Simulation summary

Formula	Theory	Remark	Result
Na₂O(111) [Fm3̄m]/MoTe₂(0001) [P6₃/mmc]	r2SCAN+rVV10	-	interface separation energy 0.298 J m-2; d_min (film–substrate) 3.11 Å; interface dipole (ID) -1.00 eV
MgTiO₃(011̄2) [R3̄]/SrCN₂(011̄2) [R3̄m]	r2SCAN+rVV10	-	interface separation energy 0.946 J m-2; d_min (film–substrate) 2.15 Å; interface dipole (ID) 1.03 eV
PrNbO₄(010) [C2/c]/Ga₂AsP(100) [P4̄m2] [zincblende (110)]	r2SCAN+rVV10	-	interface separation energy 0.659 J m-2; d_min (film–substrate) 2.00 Å; interface dipole (ID) -1.07 eV
LiNbO₂(0001) [P6₃/mmc]/Ca₂Ge(100) [Pnma]	r2SCAN+rVV10	-	interface separation energy 1.50 J m-2; d_min (film–substrate) 2.40 Å; interface dipole (ID) -2.24 eV
Pm-3m KNiF3(100) on Pm-3m SrTiO3(100)	r2SCAN+rVV10	-	interface separation energy 2.33 J m-2; d_min (film–substrate) 1.95 Å; interface dipole (ID) 1.29 eV
P63/mmc Nb2AlC(0001) on P3121 GaPO4(10-10), fit 2	r2SCAN+rVV10	this method failed a lab check: work of separation	interface separation energy 1.70 J m-2
Pt(111) [Fm3̄m]/Al₄C₃(0001) [R3̄m]	r2SCAN+rVV10	this method failed a lab check: work of separation	interface separation energy 2.21 J m-2
HfO₂(110) [Pca2₁]/BeSe(110) [F4̄3m]	r2SCAN+rVV10	-	interface separation energy 1.70 J m-2; d_min (film–substrate) 1.61 Å; interface dipole (ID) -3.25 eV
Li₃P(101̄0) [P6₃/mmc]/WSe₂(0001) [P6₃/mmc]	r2SCAN+rVV10	-	interface separation energy 0.292 J m-2; d_min (film–substrate) 2.68 Å; interface dipole (ID) -0.794 eV
CdTe(111)A [F4̄3m]/TaBO₄(110) [I4₁/amd], lattice match 2	r2SCAN+rVV10	-	interface separation energy 0.295 J m-2; d_min (film–substrate) 2.62 Å; interface dipole (ID) 0.279 eV
NiSb(101̄1) [P6₃/mmc]/Ba₂Nb₅O₉(001) [P4/mmm]	r2SCAN+rVV10	-	interface separation energy 1.46 J m-2; d_min (film–substrate) 1.89 Å; contact potential difference V_CPD 1.30 eV
RbN₃(112) [I4/mcm]/CaZrO₃(010) [Pnma]	r2SCAN+rVV10	-	interface separation energy 0.897 J m-2; d_min (film–substrate) 2.38 Å; interface dipole (ID) -1.63 eV
Be₂C(111) [Fm3̄m]/NaInSe₂(011̄2) [R3̄m]	r2SCAN+rVV10	-	interface separation energy 0.402 J m-2; d_min (film–substrate) 2.36 Å; interface dipole (ID) -1.11 eV
Pnma YF3(010) on I4/mmm Ba2SnO4(001)	r2SCAN+rVV10	-	interface separation energy 0.362 J m-2; d_min (film–substrate) 2.79 Å; interface dipole (ID) 0.106 eV
AlP(110) [F4̄3m]/BAs(110) [F4̄3m]	r2SCAN+rVV10	-	interface separation energy 1.32 J m-2; d_min (film–substrate) 2.02 Å; interface dipole (ID) -0.213 eV
Ag₃AsS₄(010) [Pmn2₁]/LuNbO₄(221̄) [C2/c]	r2SCAN+rVV10	-	interface separation energy 0.729 J m-2; d_min (film–substrate) 2.31 Å; interface dipole (ID) 0.00538 eV
ScGe(010) [Cmcm]/TiSi₂(001) [Fddd], lattice match 3	r2SCAN+rVV10	-	interface separation energy 2.42 J m-2; d_min (film–substrate) 2.63 Å; contact potential difference V_CPD -0.941 eV
NiAl(110) [Pm3̄m]/Pr(0001) [P6₃/mmc]	r2SCAN+rVV10	-	interface separation energy 2.69 J m-2; d_min (film–substrate) 2.75 Å; contact potential difference V_CPD 1.56 eV
PbTiO₃(100) [P4mm]/NbFeSb(110) [F4̄3m]	r2SCAN+rVV10	-	interface separation energy 1.80 J m-2; d_min (film–substrate) 2.00 Å; interface dipole (ID) -0.475 eV
TaO₂(110) [P4₂/mnm]/ZrSiSe(001) [P4/nmm]	r2SCAN+rVV10	-	interface separation energy 0.514 J m-2; d_min (film–substrate) 2.75 Å; contact potential difference V_CPD -1.18 eV
Nd₂O₂Se(0001) [P3̄m1]/BaSnO₃(100) [Pm3̄m]	r2SCAN+rVV10	-	interface separation energy 1.56 J m-2; d_min (film–substrate) 2.00 Å; interface dipole (ID) 0.129 eV
Fm-3m VN(100) on I4/mmm Na4OI2(001)	r2SCAN+rVV10	this method failed a lab check: work of separation	interface separation energy 0.356 J m-2
In(110) [I4/mmm]/NdCd(100) [Pm3̄m]	r2SCAN+rVV10	-	interface separation energy 2.28 J m-2; d_min (film–substrate) 3.18 Å; contact potential difference V_CPD 1.15 eV
Cu(100) [Fm3̄m]/CaGa₂As₂(101̄4) [R3̄m]	r2SCAN+rVV10	this method failed a lab check: work of separation	interface separation energy 1.54 J m-2
ZnGeP₂(110) [I4̄2d]/MgSe₂(100) [Pa3̄]	r2SCAN+rVV10	-	interface separation energy 0.657 J m-2; d_min (film–substrate) 2.24 Å; interface dipole (ID) 0.280 eV
MnBi(101̄0) [P6₃/mmc]/BaNbO₃(110) [Pm3̄m]	r2SCAN+rVV10	-	interface separation energy 0.585 J m-2; d_min (film–substrate) 1.90 Å
TiH₂(101) [I4/mmm]/Zr₅Ge₃(0001) [P6₃/mcm]	r2SCAN+rVV10	-	interface separation energy 2.21 J m-2; d_min (film–substrate) 2.00 Å; contact potential difference V_CPD 0.212 eV
SrPd₅(0001) [P6/mmm]/LaRu₂(111) [Fd3̄m]	r2SCAN+rVV10	-	interface separation energy 3.74 J m-2; d_min (film–substrate) 2.63 Å; contact potential difference V_CPD 2.27 eV
Au(111) [Fm3̄m]/Ba₃As₂O₈(0001) [R3̄m]	r2SCAN+rVV10	this method failed a lab check: work of separation	interface separation energy 0.485 J m-2
BaSnO₃(100) [Pm3̄m]/CuGaTe₂(110) [I4̄2d], lattice match 2	r2SCAN+rVV10	-	interface separation energy 0.913 J m-2; d_min (film–substrate) 1.90 Å; interface dipole (ID) -0.521 eV
P3121 BaZnO2(10-12) on F-43m LiAlSi(110), fit 2	r2SCAN+rVV10	-	interface separation energy 2.07 J m-2; d_min (film–substrate) 1.73 Å; interface dipole (ID) -1.09 eV
SrSn₂As₂(0001) [R3̄m]/MoS₂(0001) [R3m]	r2SCAN+rVV10	this method failed a lab check: work of separation	interface separation energy 0.291 J m-2